Q: What does r²SCAN ΔSCF on HSE06 geometries give for a Si atom (bonded to 1 O at 1.66 Å, 1 S at 2.12 Å and 2 Si at 2.34 to 2.35 Å; bonded to the added S; 1.2 Å into the Si from the interface) at a regular Si-Si bond with added S (charge 0; 0.9 Å into the Si from the interface) in a stack of nitrided SiO2 on Si(001) (remark: atoms' shifts narrowly missed their lab check; one small model of the interface; the frozen core made Si's shifts 12% too large in test molecules)?
A: The core-level Si 2p binding-energy shift (relative to the mean line inside the Si without the defect) is 1.50 eV.

Q: What does r²SCAN ΔSCF on HSE06 geometries give for a Si atom (bonded to 1 F at 1.60 Å and 3 C at 1.88 Å; bonded to the added F; 0.8 Å into the 4H-SiC from the interface at the Si face (0001) of 4H-SiC) at a Si dangling bond (backed by three C) with added F (charge 0; at the interface at the Si face (0001) of 4H-SiC) in a stack of nitrided 4H-SiC/SiO$_{2}$ stack with (0001) and (000-1) interfaces (remark: atoms' shifts narrowly missed their lab check; one small model of the interface; the frozen core made Si's shifts 12% too large in test molecules)?
A: The core-level Si 2p binding-energy shift (relative to the same atom without the defect) is 0.89 eV.

Task: estimate the PBEsol ΔSCF on HSE06 geometries result for a Si atom (bonded to 1 H at 1.45 Å and 3 O at 1.63 to 1.64 Å; bonded to the added H; 0.2 Å into the amorphous SiO2 from the interface) at interstitial H (charge -1; 0.4 Å into the amorphous SiO2 from the interface) in a stack of amorphous HfO2 on amorphous SiO2 (remark: atoms' shifts narrowly missed their lab check; one small model of the interface; includes a wider rearrangement of the stack; the frozen core made Si's shifts 12% too large in test molecules).
Answer: core-level Si 2p binding-energy shift (relative to the mean line inside the amorphous SiO2 without the defect) -1.17 eV, initial-state part of the Si 2p shift (relative to the mean line inside the amorphous SiO2 without the defect) -0.74 eV and final-state (screening) part of the Si 2p shift (relative to the mean line inside the amorphous SiO2 without the defect) -0.43 eV